{"formula": "Sc2Se3", "sg": "No. 166", "xc": "TASK", "reciprocal of the direction-averaged inverse hole effective mass [m_e]": 0.805}
{"formula": "SrTe3", "sg": "No. 113", "xc": "mTASK", "reciprocal of the direction-averaged inverse hole effective mass [m_e]": 1.163, "median ħω of optical transitions [eV]": 3.616}
{"formula": "Na4H8InBO8Cl2", "sg": "No. 115", "xc": "mBEEF", "remark": "doubtful", "reciprocal of the direction-averaged inverse hole effective mass [m_e]": 7.970}
{"formula": "SbTeCl", "sg": "No. 156", "case": "atomically thin sheet, 1-layer-thick film", "xc": "r2SCAN+D3(BJ)", "reciprocal of the direction-averaged inverse hole effective mass [m_e]": 0.961}
{"formula": "MgCdSe2", "sg": "No. 115", "xc": "WC", "reciprocal of the direction-averaged inverse hole effective mass [m_e]": 0.317}
{"formula": "NaIn2I3", "sg": "No. 71", "xc": "r²SCAN", "reciprocal of the direction-averaged inverse hole effective mass [m_e]": 0.462}
{"formula": "Rb2KRhCl6", "sg": "No. 164", "xc": "mTASK", "remark": "doubtful", "reciprocal of the direction-averaged inverse hole effective mass [m_e]": 6.736}
{"formula": "BaCu2HfSe4", "sg": "No. 23", "xc": "r²SCAN", "reciprocal of the direction-averaged inverse hole effective mass [m_e]": 0.583}
{"formula": "Cs2AuP", "sg": "No. 63", "xc": "GGA-PBEsol", "reciprocal of the direction-averaged inverse hole effective mass [m_e]": 0.668, "highest Γ-point phonon frequency of the simulation cell [cm-1]": 301.0}
{"formula": "AlGa4NP4", "sg": "No. 1", "xc": "GGA-PBEsol", "reciprocal of the direction-averaged inverse hole effective mass [m_e]": 0.290, "enthalpy of mixing ΔH_mix from the I-4 end members Al5NP4 and Ga5NP4 [meV per atom]": -6.594}
{"formula": "Ta3TeI7", "sg": "No. 186", "xc": "rVV10", "reciprocal of the direction-averaged inverse hole effective mass [m_e]": 4.799}
{"formula": "Rb2NaIrBr6", "sg": "P-3m1", "xc": "vdW-DF", "reciprocal of the direction-averaged inverse hole effective mass [m_e]": 2.868}
{"formula": "Li2YLuF8", "sg": "No. 82", "xc": "WC", "remark": "doubtful", "reciprocal of the direction-averaged inverse hole effective mass [m_e]": 7.321}
{"formula": "CaSn2Te3", "sg": "No. 164", "xc": "WC", "reciprocal of the direction-averaged inverse hole effective mass [m_e]": 0.134}
{"formula": "W2S3Se", "sg": "No. 8", "xc": "rev-vdW-DF2", "reciprocal of the direction-averaged inverse hole effective mass [m_e]": 0.746}
{"formula": "Li2MgZrSe2S2", "sg": "No. 10", "xc": "GGA-PBEsol", "reciprocal of the direction-averaged inverse hole effective mass [m_e]": 0.486, "G_VRH [GPa]": 33.14, "modulus of elasticity (Hill average) [GPa]": 81.89, "highest Γ-point phonon frequency of the simulation cell [cm-1]": 365.4, "enthalpy of mixing ΔH_mix from the P2/m end members Li2MgZrSe4 and Li2MgZrS4 [meV per atom]": 20.58, "Poisson's ratio (Voigt–Reuss–Hill average)": 0.235}
{"formula": "SrYAgSSe2", "sg": "No. 63", "xc": "r2SCAN+rVV10", "reciprocal of the direction-averaged inverse hole effective mass [m_e]": 0.449}
{"formula": "Zr3Pd4As4", "sg": "No. 121", "xc": "r²SCAN", "reciprocal of the direction-averaged inverse hole effective mass [m_e]": 0.313}
{"formula": "RbICl6", "sg": "R-3m", "xc": "SCAN", "reciprocal of the direction-averaged inverse hole effective mass [m_e]": 0.657}
{"formula": "MgAl2SeS3", "sg": "No. 8", "xc": "GGA-PBEsol", "remark": "doubtful", "reciprocal of the direction-averaged inverse hole effective mass [m_e]": 1.190}
{"formula": "PbZrO3", "sg": "R-3", "xc": "TM", "reciprocal of the direction-averaged inverse hole effective mass [m_e]": 0.819}
{"formula": "K2LiBP2", "sg": "No. 12", "xc": "AM05", "reciprocal of the direction-averaged inverse hole effective mass [m_e]": 0.840}
{"formula": "RbBrF2", "sg": "R-3m", "xc": "GGA-PBEsol", "reciprocal of the direction-averaged inverse hole effective mass [m_e]": 2.726, "second-order elastic constant C11 [GPa]": 20.75, "second-order elastic constant C12 [GPa]": 11.39, "second-order elastic constant C13 [GPa]": 12.80, "second-order elastic constant C33 [GPa]": 22.61}
{"formula": "At2BrCl5", "sg": "Cm", "xc": "HSE06+D3(BJ)", "remark": "doubtful: it relaxed to a cell whose proportions differ from the given one's by over 8%", "reciprocal of the direction-averaged inverse hole effective mass [m_e]": 1.138, "G_VRH [GPa]": 4.05, "modulus of elasticity (Hill average) [GPa]": 10.94, "highest Γ-point phonon frequency of the simulation cell [cm-1]": 330.9, "enthalpy of mixing ΔH_mix from the Cmc21 end members AtCl3 and AtBr3 [meV per atom]": 6.973, "Poisson's ratio (Voigt–Reuss–Hill average)": 0.352}
{"formula": "AgSeSTaO7", "sg": "No. 40", "xc": "r2SCAN+D3(BJ)", "reciprocal of the direction-averaged inverse hole effective mass [m_e]": 4.084, "enthalpy of mixing ΔH_mix from the Cmcm end members AgSe2TaO7 and AgS2TaO7 [meV per atom]": 2.609}
{"formula": "AlGe2Sb", "sg": "No. 122", "xc": "r²SCAN", "reciprocal of the direction-averaged inverse hole effective mass [m_e]": 0.089, "G_VRH [GPa]": 38.05, "modulus of elasticity (Hill average) [GPa]": 93.89, "second-order elastic constant C11 [GPa]": 94.10, "second-order elastic constant C12 [GPa]": 42.10, "second-order elastic constant C13 [GPa]": 39.99}
{"formula": "GaS", "sg": "No. 12", "xc": "TASK", "reciprocal of the direction-averaged inverse hole effective mass [m_e]": 0.886}
{"formula": "Hf3Zr2SSe9", "sg": "No. 8", "xc": "rVV10", "reciprocal of the direction-averaged inverse hole effective mass [m_e]": 0.587, "G_VRH [GPa]": 22.94, "modulus of elasticity (Hill average) [GPa]": 56.74, "Poisson's ratio (Voigt–Reuss–Hill average)": 0.237}
{"formula": "In2Al3Sb5", "sg": "No. 44", "xc": "rev-vdW-DF2", "reciprocal of the direction-averaged inverse hole effective mass [m_e]": 0.284}
{"formula": "GaInSe3", "sg": "No. 36", "xc": "TM", "reciprocal of the direction-averaged inverse hole effective mass [m_e]": 0.690}
{"formula": "Zr3GeO8", "sg": "No. 215", "xc": "HSE", "remark": "doubtful", "reciprocal of the direction-averaged inverse hole effective mass [m_e]": 2.796}
{"formula": "In2GaP2As", "sg": "Cm", "xc": "r2SCAN+D3(BJ)-ATM", "reciprocal of the direction-averaged inverse hole effective mass [m_e]": 0.155}